DFT results

crystal; functional; remark; distance to the nearest W atom (at the easiest hop's saddle) [Å]; height above the clean surface's outermost atom (at the easiest hop's saddle) [Å]; Bader charge (at the easiest hop's saddle) [e]; magnitude of its Hirshfeld spin moment (at the easiest hop's saddle) [μB]
O monomer on W(100); r2SCAN+rVV10; the slab's magnetism may be an artefact; 1.74; 1.89; -0.97; 0.00